Calculated properties

(101)-oriented alpha-cristobalite SiO2 with 4.9 Q3 Si-OH surface sites per nm², band of the rock of CH2 bonded to two C (mixed with the bend of CH bonded to two C and Ir; the higher in wavenumber of 2 such; one mode per cell) at the reacting site after the step O-H* + Ir(MeCp)(chd) → O-Ir(chd)* + MeCpH (chd = 1,3-cyclohexadiene), cell area 1.6 nm² by r2SCAN+rVV10 (remark: not checked against measurements; the product may have lower forms) → infrared intensity (per cell, field normal to the surface) 2.2 km/mol
pristine Si(001)(2×1), band of the bend of SiH bonded to three Si (2 modes per cell) at the reacting site after the step SnH4(g) → SnH3* + H* (at neighbouring atoms of two dimers in one row (bare Si and bare Ge)), cell area 2.4 nm² by PBEsol (remark: not checked against measurements; the product may have lower forms; rough, from few k-points) → infrared intensity (per cell, summed over both in-plane directions) 790 km/mol